Computed values

PBEsol+U predicts that Zn2CrAl3O8 (R-3m) (remark: doubtful) has a mh* (harmonic average over directions) of 4.886 m₀. DFT-PBEsol predicts that In₂N₄SnZn (Pm) has an average volume per atom of 14.5 A^3/atom.